rubidium calcium hydride (space group Pm-3m), yttrium on the calcium site, 12.5% Y by N12-SX => calculated widest gap near the Fermi level 4.033 eV, calculated gap between filled and empty levels 0.000 eV
Au6Ag2Ge(010) (space group Cmmm), 14.1 Å film by r2SCAN+SOC => density of states within about 0.2 eV of the Fermi level 0.359 states/eV per atom
Ir5Ge7 (space group I4mm), neutral iridium antisite on the germanium site (site 3 of 3), 36-atom cell by r2SCAN meta-GGA => mean outward shift of the defect site's first shell of neighbours 0.131 Å, largest shift of a host atom 0.261 Å
RaAs2O6 (space group P-31m) by PET-MAD-S 1.6 (machine-learned potential) (remark: without LO-TO splitting) => highest zone-center phonon frequency 712 cm-1
PbO2 (space group C2/m), (001) surface, 8.4 Å film by TM => ionization energy 7.45 eV
TiAuAl(110) (space group I4mm), 4.1 Å film by HSE06 hybrid DFT => work function 4.46 eV
ScAuSi(11-20) (space group P-6m2), 6.3 Å film by DFT-LDA => density of states within about 0.2 eV of the Fermi level 0.545 states/eV per atom
YLu2Au5 (space group Amm2) by DFT (PBEsol) => formation energy -0.80 eV/atom
La2PtNi3As4 (space group C222) by r2SCAN+rVV10 => density of states within about 0.4 eV of the Fermi level 0.471 states/eV per atom
NaCaIrH6 (space group F-43m), neutral native hydrogen interstitial, 72-atom cell, from the pure elements by SevenNet-l3i5+D3(BJ) (machine-learned potential) (remark: doubtful) => formation energy 0.35 eV
MgAc2O4 (space group I4/mmm), N substituting for O (next to 2 Mg), 1 in 20 by DFT (PBEsol) => net spin moment of the cell 1 μB, largest spin moment on one atom 0.572 μB
magnesium tin nitride (space group I-42d), niobium on the tin site, 1 in 8 by r2SCAN meta-GGA => lattice constant a 4.834 Å, lattice constant c 9.581 Å, mean distance from the doped site to its 4 nearest neighbours 1.962 Å, change in volume per atom 0.403 %
Fe6Ge2P (space group P-62m) by r2SCAN meta-GGA => net magnetic moment 1.41 μB/atom
FrLiHgS2 (space group I-4m2), neutral Li vacancy, 25-atom cell, from the pure elements by PET-MAD-S 1.6 (machine-learned potential) => formation energy 2.05 eV
Si (space group Ia-3), W substituting for Si, 1 in 64 by SevenNet-l3i5 (machine-learned potential) => substitution energy 0.97 eV
Hf6Sn2Ge(10-10) (space group P-62m), 19.6 Å film by r2SCAN meta-GGA => surface energy 1.94 J/m2
Ba2Pt, (11-20)-cut slab, about 9 Å thick, with Pd for the outermost Pt by DFT (PBEsol) => mean distance to the nearest neighbour 2.989 Å, height between the outermost atoms 6.665 Å, distance from a replaced site to the nearest atom of the rest of the film 2.971 Å
cubic BZO (space group Pm-3m), lutetium on the barium site, 1 in 8 by r2SCAN+SOC (remark: doubtful) => substitution energy 2.31 eV
Al6P3AsSb2 (space group P3m1), Hg substituting for Al (site 4 of 6), 1 in 18 by PBEsol+D3(BJ) (remark: doubtful: it includes the strain energy of another functional's geometry) => substitution energy 0.92 eV
BaN3Cl(010) (space group P2_1/m), 8.9 Å film by PBEsol+D3 (remark: doubtful: it includes the strain energy of another functional's geometry) => surface energy 0.45 J/m2
SnGeSe4 (space group P21/m), sheet, 1 layer by BEEF-vdW => calculated band gap 0.33 eV
RaAg2SnS4(010) (space group I222), 7.2 Å film by DFT (PBEsol) => ionization energy 5.59 eV
In2MnZr2S6 (space group C2/m), neutral zirconium vacancy defect, 33-atom cell by HSEsol (remark: not the ground state; doubtful: the moment doesn't fit the electron count, so bands are partly filled on this k-mesh) => calculated widest gap near the Fermi level 0.487 eV, calculated gap between filled and empty levels 0.000 eV, net spin moment of the cell 11.25 μB, largest spin moment on one atom 4.296 μB
PdCuGa (space group I4mm) by DFT (PBEsol) => volume 13.4 Å³/atom